At the PBE+D3(BJ) level, a two-dimensional crystal of NbWSe4 in Pmn21 (2-layer) shows a cleaving energy of 0.66 J m-2. According to PBEsol, Cu_Ni in NiO in R-3m (1/14 substitution) has a ΔE_sub of 0.47 eV. At the LAK level, the (100) facet of stishovite (SiO2) (slab thickness = 14.7 Å) shows an ionization potential (IP) of 9.09 eV. Experiment gives SiO2 (amorphous) an ionisation energy of 9.4 eV. At the PBE level, MnFe2 in P-3m1 (remark: doubtful: it includes the strain energy of another functional's geometry) shows a ΔH_f of 0.11 eV atom⁻¹. According to PBEsol+D3(BJ), the (10-10) surface of 2H-SiC in P63mc (5.4 Å film, hydrogen-capped) (remark: doubtful: it includes the strain energy of another functional's geometry) has a surface energy referenced to the bulk and molecular H2 of 0.313 J m-2. At the MACE-MPA-0 (machine-learned potential) level, v_Ti⁰ in TiSi in Cmmm (supercell size: 32 atoms, chemical potential limit: Si-rich) shows a defect formation enthalpy ΔH_f of 0.10 eV. At the r2SCAN level, Si3C2 in Cm (remark: doubtful: it includes the strain energy of another functional's geometry) shows a ΔH_f of 0.46 eV atom⁻¹. According to PBE+D3(BJ), a two-dimensional crystal of CuGaI4 in C2/m (2-layer) has an average nearest-neighbour interatomic distance of 2.756 Å, a thickness t measured between outermost atomic centres of 10.14 Å and a mean spacing of neighbouring layers of 6.636 Å. At the PBEsol level, a (11-20)-oriented HgCdSTe surface in R3m (slab thickness = 6.7 Å) shows an ionization potential (IP) of 5.35 eV. According to PET-OMat-S (machine-learned potential), Pb6C4SnGe in C2 has a bulk elastic modulus of 56 GPa. According to HSE06@PBE, a (100)-oriented BAl2As2Sb surface in Imm2 (slab thickness = 7.8 Å) has an ionization potential (IP) of 5.60 eV. At the revPBE level, a (0001)-oriented D019 Ti3In surface (slab thickness = 7.1 Å) (remark: doubtful: it includes the strain energy of another functional's geometry) shows a specific surface energy of 1.71 J m-2. At the LAK level, ordered Sn0.75Si0.25 in I-42d shows a density of states within about 0.4 eV of the Fermi energy of 0.424 states/eV per atom. According to PBEsol, a (001)-oriented ordered Zr0.5Ti0.5N surface in Pmmn (slab thickness = 12.4 Å) has an average nearest-neighbour interatomic distance of 2.132 Å, an extent of the slab's atomic coordinates along the surface normal of 10.55 Å and a minimum nearest-neighbour distance of 2.069 Å. According to revPBE, tetragonal CrB has a density of states within about 0.2 eV of the Fermi energy of 0.546 states/eV per atom. At the PBE+D3(BJ) level, Mg2Zn5O7 in R3m shows a calculated max. energy gap near E_F of 1.069 eV and a calculated energy gap between occupied and unoccupied states of 1.069 eV. At the PET-OMAD-S (machine-learned potential) level, a two-dimensional crystal of ordered SnTe1.5Se0.5 shows a ΔH_f of -0.12 eV atom⁻¹. At the PBE level, Sn5GeN8 in Pm (remark: doubtful) shows a directionally averaged hole effective mass (harmonic mean) of 2.658 m_0. At the LDA level, a (110)-oriented NaScHgCd surface in P4mm (slab thickness = 9.8 Å) (remark: doubtful: it includes the strain energy of another functional's geometry) shows a specific surface energy of 0.87 J m-2. According to HSE06, a (010)-oriented Ga2AlAsSb2 surface in Imm2 (slab thickness = 8.5 Å) has a calculated band gap of 1.30 eV. According to PBE+D3(BJ), HfZrSn2S8 in Pm has a mean spacing of neighbouring layers of 5.802 Å. At the revPBE+D3 level, ZnCd3Se2S2 in Pm (remark: doubtful: it includes the strain energy of another functional's geometry) shows a ΔH_f of -0.67 eV atom⁻¹. At the PBEsol level, a (10-10)-oriented 2H-AlN surface (slab thickness = 8.1 Å) shows a conduction band minimum below the vacuum level of 3.13 eV. Experiment gives AlN (P63mc) an electron affinity of 1.9 eV. According to revTPSS, a (010)-oriented monoclinic ZrO2 surface (slab thickness = 10.5 Å) (remark: doubtful: it includes the strain energy of another functional's geometry) has a specific surface energy of 2.36 J m-2. In the lab, ZrO2 (monoclinic, P21/c) shows a mean surface energy of 1.9 J/m² (surface enthalpy, derived from experimental data).